DFT results

formula	symmetry	system	functional	isotropic part of the surface stress tensor (positive for tension) [N/m]
Hf2RhAl3	R-3m	(01-12) surface, ending in half a plane of Al over Hf	DFT-r2SCAN	2.2